{"formula": "HfO2", "sg": "Pca21", "case": "Si on Hf's site next to interstitial O, charge +1, spin 1/2, about C1 symmetry, nucleus: O with 1 Si at 1.89 Å and 2 Hf at 2.09 to 2.17 Å, 2.39 Å from the atom with the most spin", "xc": "HSE06", "remark": "the electron may be partly the host's own", "principal ¹⁷O hyperfine value (smallest in size) [MHz]": 2.87, "principal ¹⁷O hyperfine value (middle in size) [MHz]": 3.02, "principal ¹⁷O hyperfine value (largest in size) [MHz]": -20.6, "core-polarization part of the isotropic ¹⁷O hyperfine coupling [MHz]": 6.24}
{"formula": "alpha-quartz silicon dioxide", "case": "Cd_{Si} center, charge -1, spin 1/2, about C1 symmetry, nucleus: O with 1 Si at 1.66 Å and 1 Cd at 2.40 Å, with the most spin", "xc": "HSE06", "principal ¹⁷O hyperfine value (smallest in size) [MHz]": 89.0, "principal ¹⁷O hyperfine value (middle in size) [MHz]": 90.4, "principal ¹⁷O hyperfine value (largest in size) [MHz]": -308, "core-polarization part of the isotropic ¹⁷O hyperfine coupling [MHz]": 111}